First-principles data

Task: estimate the r2SCAN ΔSCF on r2SCAN+rVV10 geometries result for a Zr atom (in C9H17N2Zr; bonded to 2 N and 5 C, and to 2 O of the surface) of the adsorbed product of the step O-H* + ZrCp(NMe2)3 → O-Zr(C5H5)(NMe2)2* + HNMe2 on hydroxylated h-La₂O₃(0001) with 10.0 OH nm⁻² (coverage = 0.83/nm2) (remark: not checked against measurements; one of several forms of this termination; the surface is metastable, as it has a lower form; the product may have lower forms; less sure for a transition metal in a compound).
Answer: initial-state part of the Zr 3d5/2 shift (relative to Zr bonded to 3 N and 5 C in gaseous ZrCp(NMe2)3) -0.24 eV